{"compound": "a free-standing (001) film of 6 cation layers cut from monoclinic (P21/c) Hf0.5Zr0.5O2", "system": "Hf and Zr in alternate planes, 2×1 cell, bare, doped with 2 Y for Hf and 1 O vacancy per 53 Å² cell, dopants in the second cation layer at the face with the lower vacuum level before doping", "method": "one-shot HSE06 on r²SCAN+rVV10 orbitals and geometries", "remark": "not checked against measurements", "energy of solution of cubic bixbyite Y2O3 with formation of monoclinic HfO2 [eV per Y]": 0.476}
{"compound": "unsupported 6-cation-layer (111) slab cleaved from ferroelectric o-ZrO2 (Pca21)", "system": "P along c, +P face capped with 1 OH⁻ and −P face with 1 H⁺, 2 Y substituting Zr plus 1 O vacancy per 46 Å² cell, dopants at the film center", "method": "PBEsol on r²SCAN+rVV10 geometries", "remark": "not checked against measurements", "energy of solution of cubic bixbyite Y2O3 with formation of monoclinic ZrO2 [eV per Y]": 0.190}
{"compound": "unsupported 6-cation-layer (010) slab cleaved from ferroelectric o-HfO2 (Pca21)", "system": "P ∥ c, bare 2×1 slab cell, 2 Y-for-Hf substitution(s) and 1 O vacancy per 53 Å², dopants mid-film", "method": "r²SCAN on r²SCAN+rVV10 geometries", "remark": "not checked against measurements; includes the doped film's leaving its phase", "energy of solution of cubic bixbyite Y2O3 with formation of monoclinic HfO2 [eV per Y]": -0.443}